ScZrZn (#129) was studied in mBEEF (remark: doubtful: the cell isn't fully relaxed), where its D(E) averaged from about 0.2 eV below to about 0.2 eV above E_F equals 0.896 states/eV per atom.
Within OFR2, Ti3RuZn4 (#123) is found to have a D(E) averaged from about 0.2 eV below to about 0.2 eV above E_F of 0.862 states/eV per atom.
tetrataenite (NiFe) (uniaxial strain ε = +3% along [100]) was studied in PBEsol, where its D(E) averaged from about 0.2 eV below to about 0.2 eV above E_F equals 0.653 states/eV per atom, its mean Fermi velocity ⟨v_F⟩ equals 4.370 10⁵ m/s, its spin polarization around the Fermi energy equals -43.07 %, its maximum local spin moment equals 2.635 μ_B and its uniaxial stress (tension positive) equals 8.528 GPa. Measurements on unstrained Fe0.5Ni0.5 (alloy, Fm-3m) find an ordered moment of 2.6 μB (for Fe, neutron diffraction and magnetometry).
Co3Si (Fm-3m) was studied in HISS, where its D(E) averaged from about 0.2 eV below to about 0.2 eV above E_F equals 0.361 states/eV per atom, its spin polarization around the Fermi energy equals -40.23 % and its maximum local spin moment equals 1.986 μ_B.
Fe2Pt3 (#139) (lattice parameters set to Fe2Ni3 values) was studied in AM05, where its D(E) averaged from about 0.2 eV below to about 0.2 eV above E_F equals 1.204 states/eV per atom, its spin polarization around the Fermi energy equals 17.03 % and its maximum local spin moment equals 2.006 μ_B.
Within LDA, NiPSe3 (#12) (remark: not the ground state) is found to have a D(E) averaged from about 0.2 eV below to about 0.2 eV above E_F of 0.735 states/eV per atom, a spin polarization around the Fermi energy of -3.29 % and a maximum local spin moment of 0.366 μ_B.
ScLi2Sb (P4/mmm) was studied in r2SCAN, where its D(E) averaged from about 0.2 eV below to about 0.2 eV above E_F equals 0.282 states/eV per atom, its mean Fermi velocity ⟨v_F⟩ equals 4.181 10⁵ m/s, its direction-averaged Drude plasma frequency equals 2.739 eV, its ω_p (basal plane) equals 3.117 eV, its intraband plasma frequency ω_p (E ∥ c) equals 1.752 eV and its directionally averaged resistivity–mean free path product equals 31.00 10⁻¹⁶ Ω m².
Within HSE06, orthorhombic CrB (shear strain of +2.25% between the [001] and [010] directions) is found to have a D(E) averaged from about 0.2 eV below to about 0.2 eV above E_F of 0.411 states/eV per atom, a mean Fermi velocity ⟨v_F⟩ of 4.960 10⁵ m/s, a strain energy E_s of 3.222 meV per atom and a shear stress τ of 5.646 GPa.
Within r2SCAN, Fe4Al3 (#139) (uniaxial strain ε = +4.5% along [001]) is found to have a D(E) averaged from about 0.2 eV below to about 0.2 eV above E_F of 0.468 states/eV per atom, a spin polarization around the Fermi energy of -23.05 %, a maximum local spin moment of 2.652 μ_B, a strain energy E_s of 8.680 meV per atom and a uniaxial stress (tension positive) of 4.724 GPa.
Cu3Si2 (R-3m) (+2.25% shear strain between [0001] and [1-100]) was studied in vdW-DF2, where its D(E) averaged from about 0.2 eV below to about 0.2 eV above E_F equals 0.313 states/eV per atom, its strain energy E_s equals 0.858 meV per atom and its shear stress τ equals 0.895 GPa.
Fe3SnAl2 (P4/mmm) was studied in PBEsol+SOC, where its D(E) averaged from about 0.2 eV below to about 0.2 eV above E_F equals 0.917 states/eV per atom, its maximum local spin moment equals 0.738 μ_B and its maximum on-site orbital magnetic moment (absolute value) equals 0.050 μ_B.
IrCd2 (#225) was studied in LDA, where its D(E) averaged from about 0.2 eV below to about 0.2 eV above E_F equals 0.378 states/eV per atom and its mean Fermi velocity ⟨v_F⟩ equals 6.683 10⁵ m/s.
Within AM05, TiMoCN (#164) is found to have a D(E) averaged from about 0.2 eV below to about 0.2 eV above E_F of 0.569 states/eV per atom.
Within rev-vdW-DF2, BaCu2As2 (P4/mmm) is found to have a D(E) averaged from about 0.2 eV below to about 0.2 eV above E_F of 0.421 states/eV per atom.
Within PBEsol, La2NiCu3 (#25) is found to have a D(E) averaged from about 0.2 eV below to about 0.2 eV above E_F of 0.699 states/eV per atom, a direction-averaged Drude plasma frequency of 4.563 eV and a directionally averaged resistivity–mean free path product of 11.45 10⁻¹⁶ Ω m².
TaWZr2C4 (#25) was studied in rev-vdW-DF2, where its D(E) averaged from about 0.2 eV below to about 0.2 eV above E_F equals 0.719 states/eV per atom.
Mn3GaN (#221) was studied in AM05, where its D(E) averaged from about 0.2 eV below to about 0.2 eV above E_F equals 1.016 states/eV per atom, its spin polarization around the Fermi energy equals -39.17 % and its maximum local spin moment equals 2.854 μ_B. In experiments on Mn3GaN (Pm-3m), the ordered moment is 2.34 μB (cubic, for Mn, 4.2 K).
AuCu2Al (Pmmm) (on the lattice of AuCu2Zn) was studied in r2SCAN, where its D(E) averaged from about 0.2 eV below to about 0.2 eV above E_F equals 0.282 states/eV per atom, its mean Fermi velocity ⟨v_F⟩ equals 10.17 10⁵ m/s, its direction-averaged Drude plasma frequency equals 8.079 eV and its directionally averaged resistivity–mean free path product equals 8.454 10⁻¹⁶ Ω m².
RhPdCuAl (#216) (pressure: 3 GPa) was studied in r2SCAN, where its D(E) averaged from about 0.2 eV below to about 0.2 eV above E_F equals 0.256 states/eV per atom and its mean Fermi velocity ⟨v_F⟩ equals 6.777 10⁵ m/s.
Within r²SCAN+rVV10+SOC, Y2Si (#140) is found to have a D(E) averaged from about 0.2 eV below to about 0.2 eV above E_F of 1.407 states/eV per atom.
V5Ru (Cmmm) (-1.5% biaxial strain in the (100) plane) was studied in optB88-vdW, where its D(E) averaged from about 0.2 eV below to about 0.2 eV above E_F equals 0.895 states/eV per atom.
BaPtP (P-6m2) was studied in PBEsol, where its D(E) averaged from about 0.2 eV below to about 0.2 eV above E_F equals 0.606 states/eV per atom, its mean Fermi velocity ⟨v_F⟩ equals 4.715 10⁵ m/s, its direction-averaged Drude plasma frequency equals 4.553 eV, its ω_p (basal plane) equals 5.505 eV, its intraband plasma frequency ω_p (E ∥ c) equals 1.258 eV and its directionally averaged resistivity–mean free path product equals 16.36 10⁻¹⁶ Ω m².
Within OFR2, B2 CoGa (Pm-3m) is found to have a D(E) averaged from about 0.2 eV below to about 0.2 eV above E_F of 0.677 states/eV per atom and a mean Fermi velocity ⟨v_F⟩ of 2.601 10⁵ m/s.
Within r2SCAN, Ru2Al3 (#164) is found to have a D(E) averaged from about 0.2 eV below to about 0.2 eV above E_F of 0.348 states/eV per atom, a direction-averaged Drude plasma frequency of 3.851 eV, an ω_p (basal plane) of 4.154 eV, a directionally averaged resistivity–mean free path product of 19.73 10⁻¹⁶ Ω m², a basal-plane ρλ of 17.51 10⁻¹⁶ Ω m² and a bulk resistivity × MFP, c direction of 26.43 10⁻¹⁶ Ω m².